Calculated properties

Compound  Symmetry  System  Method  Atomic volume [A^3/atom]
Pt2Bi  P4/nmm  biaxially strained by +1% in the (100) plane  GGA-PBE  20.1